Q: What does HSE06 ΔSCF on r2SCAN+rVV10 geometries give for an N atom (bonded to 2 H and N, and to Ga of the surface) of intact adsorbed N2H4 on bare GaAs(110) surface (adsorbed at a surface density of 0.74 × 10¹⁴ per cm²) (remark: not checked against measurements)?
A: The core-level N 1s binding-energy shift (relative to N bonded to 2 H and N in gaseous N2H4) is -0.17 eV.

Q: What does PBEsol ΔSCF on r2SCAN geometries give for an N atom (bonded to 6 Ti at 2.10 to 2.12 Å; 3.0 Å from the defect's centre; 2.1 Å into the electrode from the electrode's other outer plane) at O on N's site (4.2 Å into the electrode from the electrode's outer plane) in a stack of amorphous Al2O3 between TiN(001) electrodes (remark: atoms' shifts narrowly missed their lab check; one small model of the interface; the stack has a lower, rebuilt form)?
A: The core-level N 1s binding-energy shift (relative to the same atom without the defect) is 0.09 eV, the initial-state part of the N 1s shift (relative to the same atom without the defect) is 0.07 eV and the final-state (screening) part of the N 1s shift (relative to the same atom without the defect) is 0.02 eV.

Q: What does HSE06 ΔSCF on r2SCAN+rVV10 geometries give for an N atom (in C9H17N2Zr; bonded to 2 C and Zr, and to Hf of the surface; one of 2 alike) of the adsorbed product of the step O-H* + ZrCp(NMe2)3 → O-Zr(C5H5)(NMe2)2* + HNMe2 on hydroxylated monoclinic HfO$_2$ (001) facet with 7.6 μ-OH groups per nm² (adsorbed at a surface density of 0.95 × 10¹⁴ per cm²) (remark: not checked against measurements; the product may have lower forms)?
A: The core-level N 1s binding-energy shift (relative to N bonded to 2 C and Zr in gaseous ZrCp(NMe2)3, a mean over 3 such atoms) is 0.03 eV.

Task: estimate the HSE06 ΔSCF on r2SCAN+rVV10 geometries result for an N atom (in a molecule with no bond to the surface; bonded to H and 2 C; accepting an H bond from O) of intact adsorbed HNEt2 on SiO$_2$(101) (α-cristobalite, single SiOH: 4.9 nm⁻²) (adsorbed at a surface density of 0.61 × 10¹⁴ per cm²) (remark: not checked against measurements; at best metastable, as a reacted form is lower).
Answer: core-level N 1s binding-energy shift (relative to N bonded to H and 2 C in gaseous HNEt2) 0.77 eV

Q: What does HSE06 ΔSCF on r2SCAN geometries give for the ($\mathrm{C_{B}}$–$\mathrm{Mg_{B}}$) defect complex in BN in No. 216 (charge 0, atom: N with 1 C at 1.43 Å, 2 B at 1.55 Å and 1 Mg at 1.84 Å, 1.4 Å from the defect) (remark: such values missed their lab check)?
A: The core-level N 1s binding-energy shift (relative to the perfect crystal) is -0.09 eV.

Task: estimate the CCSD(T) with a fixed core hole on r2SCAN+rVV10 geometries result for an N atom (bonded to H and 2 C) of gaseous diethylamine (HNEt2) (in the isolated-molecule limit).
Answer: core-level N 1s binding-energy shift (relative to N bonded to 3 H in gaseous NH3) -1.01 eV

Q: What does PBEsol ΔSCF on r2SCAN+rVV10 geometries give for an N atom (in C8H21N2Si; bonded to H, C and Si, and to Cu of the surface) of reacted SiH2(NHtBu)2 (split into C8H21N2Si (on Cu and O) and OH (with O from the slab, with no bond to the surface)) on bare Cu$_2$O(111) surface (adsorbed at a surface density of 0.81 × 10¹⁴ per cm²) (remark: not checked against measurements; another termination may be more stable; the surface is metastable, as it has a lower form; includes a rearrangement of the slab; other products may be lower)?
A: The core-level N 1s binding-energy shift (relative to N bonded to H, C and Si in gaseous SiH2(NHtBu)2) is 0.93 eV.

Q: What does PBEsol ΔSCF on r2SCAN+rVV10 geometries give for an N atom (in C6H18N3Sn; bonded to 2 C and Sn, and to Al of the surface; one of 2 alike) of reacted Sn(NMe2)4 (split into C6H18N3Sn (on Al) and C2H6N (on Al)) on bare (111)-oriented aluminum surface (adsorbed at a surface density of 0.91 × 10¹⁴ per cm²) (remark: not checked against measurements; other products may be lower)?
A: The core-level N 1s binding-energy shift (relative to N bonded to 2 C and Sn in gaseous Sn(NMe2)4, after adding the adsorbate-free surface's work function) is -1.19 eV.